C1 Hf2 N3 Ta2 (C2/m), spin-paired calculation / DFT (r2SCAN) / enthalpy of formation: -1.37 eV per atom
Al2AsP (P-4m2) / hybrid DFT (HSE06) / enthalpy of formation: -0.67 eV per atom
Cd12Zn3SnSe16 (I-43m) / HSEsol / enthalpy of formation: -0.70 eV per atom
perovskite holmium scandate / r2SCAN+rVV10 / enthalpy of formation: -3.95 eV per atom
Pm2SeO6 (P21/c) / DFT (r2SCAN) / enthalpy of formation: -2.50 eV per atom
B2 Ge1 Ir5 Mg2 (P4/mbm) / DFT (r2SCAN) / enthalpy of formation: -0.55 eV per atom
Al1 Ge3 Ni4 (Cm) / DFT (r2SCAN) / enthalpy of formation: -0.32 eV per atom
Ga2 Si1 Te1 (I-42d) / r2SCAN+rVV10 / enthalpy of formation: -0.18 eV per atom
Ge1 Mo4 S8 (F-43m) / r2SCAN+rVV10 / enthalpy of formation: -0.84 eV per atom
Ba2 In1 O6 Ru1 (P-3m1) / DFT (r2SCAN) / enthalpy of formation: -2.19 eV per atom
HfSiO4 (I41/amd) / r2SCAN0 / enthalpy of formation: -3.53 eV per atom [measured: formation enthalpy -2050.6 kJ/mol (hafnon (zircon structure), 298 K, drop solution calorimetry)]
Ag1 Br2 Ca2 O2 (I4/mmm) / r2SCAN+rVV10 / enthalpy of formation: -1.92 eV per atom